{"formula": "NaAgAl2S2Te2", "sg": "C2", "xc": "hybrid DFT (HSE06)", "ΔE_f [eV atom⁻¹]": -0.87}
{"formula": "Cd₃Pb₂S₃Te₂", "sg": "R3m, rhombohedral", "xc": "hybrid DFT (HSE06)", "cell volume per atom [A^3/atom]": 32.8}